Simulation summary

In<sub>2</sub>GeS<sub>4</sub> (Pnma); r2SCAN; one-dimensional rms displacement of In atoms at 0 K 0.042 Å; one-dimensional rms displacement of Ge atoms at 0 K 0.049 Å; one-dimensional rms displacement of S atoms at 0 K 0.053 Å
Y<sub>3</sub>O<sub>3</sub>S (R-3); r2SCAN; one-dimensional rms displacement of Y atoms at 0 K 0.035 Å; one-dimensional rms displacement of O atoms at 0 K 0.054 Å; one-dimensional rms displacement of S atoms at 0 K 0.048 Å